Simulation summary

At the rev-vdW-DF2 level, the dissociation of adsorbed C2H5 into adsorbed C2H4 and H on Ir(211) shows a carbon-hydrogen distance in the activated complex (bond being broken) of 1.48 Å, a ν_imag of the transition state (magnitude, slab frozen) of 807 cm^-1, a Q_ads^TS (Bader, net) of -0.02 e and a ZPVE correction to the forward barrier height of -0.09 eV.
According to rev-vdW-DF2, the dissociation of adsorbed CH3CH(CH3)CH2C(CH3)CH3 into adsorbed CH3CH(CH3)CHC(CH3)CH3 and H on Ru(10-15) has a carbon-hydrogen distance in the activated complex (bond being broken) of 1.49 Å, a ν_imag of the transition state (magnitude, slab frozen) of 742 cm^-1, a Q_ads^TS (Bader, net) of -0.14 e and a ZPVE correction to the forward barrier height of -0.10 eV.
According to rev-vdW-DF2, the dissociation of adsorbed CH3N(CH2)CH3 into adsorbed CH3N(CH)CH3 and H on Co(0001) has a carbon-hydrogen distance in the activated complex (bond being broken) of 1.64 Å, a ν_imag of the transition state (magnitude, slab frozen) of 826 cm^-1, a Q_ads^TS (Bader, net) of -0.33 e and a ZPVE correction to the forward barrier height of -0.15 eV.
According to rev-vdW-DF2, ethylcyclopentadiene dehydrogenation (EtCpH* → EtCp* + H*) on Rh(111) (EtCpH: 1-ethylcyclopentadiene) has a carbon-hydrogen distance in the activated complex (bond being broken) of 1.48 Å, a ν_imag of the transition state (magnitude, slab frozen) of 844 cm^-1, a Q_ads^TS (Bader, net) of -0.08 e and a ZPVE correction to the forward barrier height of -0.12 eV.
According to rev-vdW-DF2, the reaction MoH2Cp2* + O* → MoH2(cyclo[CCHCHCHCH])(Cp)* + OH* on Mo(111) has a carbon-hydrogen distance in the activated complex (bond being broken) of 1.45 Å, a H-O bond length in the transition state (forming bond) of 1.25 Å, a ν_imag of the transition state (magnitude, slab frozen) of 1411 cm^-1, a Q_ads^TS (Bader, net) of -2.43 e and a ZPVE correction to the forward barrier height of -0.17 eV.
At the rev-vdW-DF2 level, the surface step CH3CH2CH2CH2(ads) → CH3CH2CH2CH(ads) + H(ads) on CsCl-structured RuSi(110) with mixed Ru/Si termination shows a carbon-hydrogen distance in the activated complex (bond being broken) of 1.62 Å, a ν_imag of the transition state (magnitude, slab frozen) of 766 cm^-1, a Q_ads^TS (Bader, net) of -0.81 e and a ZPVE correction to the forward barrier height of -0.12 eV.
According to rev-vdW-DF2, the dissociation of adsorbed CH3C(CH2)(CH3)NH2 into adsorbed CH3C(CH)(CH3)NH2 and H on Ni(111) has a carbon-hydrogen distance in the activated complex (bond being broken) of 1.59 Å, a ν_imag of the transition state (magnitude, slab frozen) of 922 cm^-1, a Q_ads^TS (Bader, net) of -0.24 e and a ZPVE correction to the forward barrier height of -0.13 eV.
According to rev-vdW-DF2, the surface dissociation step CHC* + * → C2* + H* on Al/Rh-terminated RhAl(110) has a carbon-hydrogen distance in the activated complex (bond being broken) of 1.57 Å, a ν_imag of the transition state (magnitude, slab frozen) of 1044 cm^-1, a Q_ads^TS (Bader, net) of -1.27 e and a ZPVE correction to the forward barrier height of -0.14 eV.